junction of 7 hcp Ru(0001) monolayers sandwiched between bcc Mo(110) electrodes, listed from the bottom up, matched at 14:15:14 surface cells, strained by up to 1.8%, each crystal's close-packed rows turned from the last one's by 11° then 11°; r2SCAN (remark: an idealized interface); net sheet charge density of the lower Mo (Bader partitioning) 3.1 e/nm²; Bader charge per area on the Ru (positive = electron loss) -6.3 e/nm²; net charge per unit area of the top Mo from Bader analysis 3.1 e/nm²
(100) facet of HfF₄, top Hf atom (originally bonded to 6 F) carrying 1 NH3, 1.52 nm² cell; r2SCAN+rVV10; Hf Bader charge 2.90 e; total ligand charge by Bader partitioning 0.14 e; displacement of the Hf atom away from the surface 0.04 Å; length of the shortest bond between Hf and a surface atom 2.06 Å; CN of Hf to the surface (remaining bonds, excluding ligands) 5
Al2Me6 adsorbed on α-cristobalite SiO2(101) with 4.9 single silanols per nm², coverage 0.61 per nm², intact; r2SCAN+rVV10 (remark: partly dissociated, with a bond stretched by over 18%); net Bader charge of the adsorbate 0.08 e; VL shift upon adsorption 0.13 eV
solid Ru(C11H18)(cod) (C11H18 has SMILES C=C(CC(C)=C([CH2-])C)[C-](C)C), molecular crystal, space group P21/c, 4 formula units per primitive cell; PBE0-D4//rev-vdW-DF2 (remark: the same calculation in rev-vdW-DF2 missed its lab check on differences between like compounds); static sublimation energy without vibrational contributions 101.8 kJ/mol; estimated sublimation enthalpy ΔH_sub at 298 K (static ΔE_sub − 2RT) 96.9 kJ/mol; static sublimation energy (D4 dispersion term only) 119.2 kJ/mol
step in which adsorbed MoH₂ and adsorbed H react to give adsorbed MoH and adsorbed H₂ on Mo(321); harmonic transition-state theory on rev-vdW-DF2 (remark: this method missed its lab check on barriers; only an estimate, as no saddle converged); base-10 logarithm of the per-site forward rate constant in s⁻¹ at 200 °C and unit coverages 2.1; base-10 logarithm of the per-site forward rate constant in s⁻¹ at 300 °C and unit coverages 4.3; base-10 logarithm of the per-site forward rate constant in s⁻¹ at 400 °C and unit coverages 5.8; log10 of the site-normalized backward rate constant in s⁻¹ at unit coverages, 300 °C 12.4
zincblende gallium(III) arsenide (F4̄3m), Ti_Ga defect, in its lowest form at each charge; HSE06; formation energy change ΔE_form of the defect in charge state 0 for a -1.5% hydrostatic change in cell volume 42 meV; formation energy change ΔE_form of the defect in charge state 0 for a +1.5% hydrostatic change in cell volume -40 meV; strain-induced change in formation energy of the defect in charge state 0, most favourable orientation, (001) biaxial strain of -2% 9 meV; strain-induced change in formation energy of the defect in charge state 0, most favourable orientation, (001) biaxial strain of +2% -99 meV; formation enthalpy change of the defect in charge state 0 with uniaxial loading along [110] to -1% strain, preferred orientation 3 meV; formation enthalpy change of the defect in charge state 0 with uniaxial loading along [110] to +1% strain, preferred orientation -22 meV
amorphous phase of InGaZnO₄ (3 K/ps quench), O atom (bonded to 4 In; to 4 In and 1 Zn without the defect; 2.88 Å from the defect) at interstitial H (charge +1; as a hydroxyl; nearest metals Zn at 2.6 Å, Ga at 2.6 Å, Zn at 2.7 Å, In at 2.8 Å and In at 3.2 Å); r2SCAN (remark: not checked against measurements; a learned potential made the glass; includes a lasting rearrangement of the glass; without the cell's charged background, about 0.2 eV higher per unit of positive charge; with the core hole its sign may differ); initial-state O 1s binding energy relative to the average for oxygen in the defect-free film -0.38 eV; initial-state chemical shift of the O 1s XPS binding energy from the same atom's defect-free value -0.41 eV
Cu(iPr-amd) adsorbed on Al-terminated θ-CuAl2(001) precovered with 15.9 Al per nm², 1.83 nm² cell, iPr-amd: N,N'-diisopropylacetamidinate; r2SCAN+rVV10//rev-vdW-DF2 (remark: the same calculation in rev-vdW-DF2 missed its lab check on clean surfaces); adsorbate binding energy (negative = attractive) -5.18 eV; change in E_ads with respect to the pristine surface (positive = less strongly bound) -0.50 eV
bare Ge(100), with buckled dimers (p(2×2)), SiH3Cl adsorbed, 1.28 nm² cell; r2SCAN+rVV10; adsorption energy of the intact molecule, negative when bound -0.45 eV
amorphous In-Ga-Zn-O (In:Ga:Zn = 3:2:1), O atom (bonded to 1 In and 2 Ga; to 2 In and 2 Ga without the defect; 1.96 Å from the defect) at interstitial H (charge -1; as a hydroxyl; nearest metals Zn at 2.5 Å, Ga at 2.5 Å, In at 2.7 Å, In at 2.8 Å and Ga at 3.0 Å); HSE06 on r2SCAN geometries (remark: such values missed their lab check; a learned potential made the glass; metals trap two of the electrons, and in HSE06 such forms are almost never as stable as charge +1; the sign means little, as η is near 1); ¹⁷O NMR quadrupolar coupling parameter C_Q -2.86 MHz
dissociative ionization of gas-phase SiH₃Cl by electron impact to give SiH₃⁺ + Cl + 2e⁻; CCSD(T)//ωB97X-D3(BJ) (remark: not checked against measurements); thermochemical reaction threshold ΔE(0 K) 12.70 eV
zincblende Ge₀.₅Si₀.₅, Hf_Si defect, ordered model, neutral, 1e20 defects/cm³, 300 K, relaxation-time approximation; PBEsol (partly with r2SCAN force constants) + T-matrix and Boltzmann transport (remark: the same calculation in r2SCAN missed its lab check; from a small supercell, whose images affect the defect strongly; the real, disordered material conducts heat much less well); frequency below which phonons contribute 50% of κL 1.6 THz; mean free path below which phonons carry 50% of the heat 100 nm
gas-phase dissociative ionization e⁻ + Co(MeCp)(CO)2 → Co(CO)2 + MeCp⁺ + 2 e⁻; PBE0-D3(BJ)//ωB97X-D3(BJ) (remark: not checked against measurements; a ground state's spin is unsure); thermochemical reaction threshold ΔE(0 K) 11.24 eV
self-trapped holes (a peroxide at charge +2) in amorphous In-Ga-Zn oxide (In:Ga:Zn = 4:1:1), on atoms within a few Å of an O site at the top of the valence band, originally bonded to Zn at 1.98 Å, In at 2.05 Å, In at 2.13 Å, Fermi level at the conduction band minimum, against the perfect film; HSE06 (remark: a learned potential made the glass; not checked against measurements, and a related check on crystals missed; one site in one model); E_form, charge state +2 2.43 eV
OH-terminated amorphous HfO₂ (6.7 OH nm⁻²), reaction O-H* + HfCl4 → O-HfCl3* + HCl at a full inhibitor layer of aniline (bound by aniline + OH* → C6H6N* + H2O; 4.2 per nm²), 1.19 nm² cell, gas at 10 Pa; transition-state theory on rev-vdW-DF2//r2SCAN+rVV10 (remark: not checked against measurements; one patch of a glass that a learned potential made; with estimated vibrations); common logarithm of the net per-site reaction rate in s⁻¹ at 150 °C, competition from other reactions ignored -11.7; common logarithm of the net per-site reaction rate in s⁻¹ at 250 °C, competition from other reactions ignored -9.9; common logarithm of the net per-site reaction rate in s⁻¹ at 350 °C, competition from other reactions ignored -8.6
gas-phase reaction [La(SH)3]2 → 2 La(SH)3; r2SCAN-D4//PBE0-D3(BJ) (remark: not checked against measurements); enthalpy of dissociation at 298 K 253.7 kJ/mol